Calculated properties

[HLE16] NaMnSi2O6 in C2/c, neutral Na vacancy, 40-atom cell: calculated HOMO-LUMO gap = 0.289 eV
[DFT (r2SCAN)] Rh6B2Sn3Bi2 in P-62m, hexagonal, palladium on the rhodium site, 1 in every 12 substituted: D(E) averaged from about 0.4 eV below to about 0.4 eV above E_F = 0.424 states/eV per atom
[r2SCAN+D3(BJ)] CaMgP2Se6 in R3, sheet, 1 layer: directional harmonic mean hole mass ⟨1/m_h*⟩⁻¹ = 0.817 mₑ
[hybrid DFT (HSE06)] CdHgSSe in P3m1, (11-20) surface, 10.6 Å film: calculated electronic band gap = 1.80 eV
[PBEsol+DMFT] Ta2WMo5N8 in P3m1, V substituting for Mo (site 4 of 5), 20% V: largest local d moment surviving at long times in the paramagnet = 0.070 μB, maximum instantaneous local moment of a d shell = 1.675 μB
[DFT (r2SCAN)] Ag2SnSe3 in Imm2, orthorhombic: D(E) averaged from about 0.2 eV below to about 0.2 eV above E_F = 0.064 states/eV per atom
[DFT (r2SCAN)] CsRbHCl in R3m, rhombohedral, (11-20) slab, 4.5 Å slab: specific surface energy = 0.19 J/m^2
[OFR2] Sr3Pt in P312, trigonal: D(E) averaged from about 0.4 eV below to about 0.4 eV above E_F = 0.645 states/eV per atom
[TM] monoclinic Sr2SiO4, potassium on the strontium site (8-fold site), 1 in every 8 substituted: cell spin magnetic moment = 1 μB, highest spin magnetic moment among all atomic sites = 0.350 μB
[DFT (r2SCAN)] Cd4ZnS4Te in I-4m2, tetragonal, arsenic on the sulfur site (next to 4 Cd), 1 in every 12 substituted: unit-cell parameter a = 4.139 Å, lattice constant c = 30.36 Å, average nearest-neighbor distance at the 4-coordinate dopant site = 2.558 Å, volumetric strain based on volume per atom = 0.603 %
[DFT (r2SCAN)] SrSn2Te3 in Immm, (010) surface, 9.6 Å film: calculated electronic band gap = 0.88 eV
[DFT (r2SCAN)] BaAgSb in P-6m2, Bi substituting for Sb (site 2 of 2), 1 in 12: unit-cell parameter a = 4.857 Å, lattice constant c = 14.11 Å, average nearest-neighbor distance at the 3-coordinate dopant site = 2.872 Å, volumetric strain based on volume per atom = 0.419 %
[hybrid DFT (HSE06)] Ca3NSb in P6_3/mmc, hexagonal, arsenic on the antimony site, 1 in every 6 substituted: calculated widest band gap in the vicinity of the Fermi level = 1.252 eV, calculated HOMO-LUMO gap = 1.252 eV
[DFT-PBEsol] Ti3Pt2NiGe3 in P3m1, trigonal, (11-20) slab, 4.1 Å slab: specific surface energy = 2.03 J/m^2
[DFT (r2SCAN)] MgCd7Te8 in Fmm2, orthorhombic, neutral tellurium vacancy defect (site 3 of 4), 32-atom supercell, referenced to the pure elements: ΔE_f = 2.94 eV
[DFT (r2SCAN)] FeSn, (10-11)-oriented film, ≈8 Å thick, Sn → Ge substitution at the outermost Sn sites: net spin moment = 1.29 μB per atom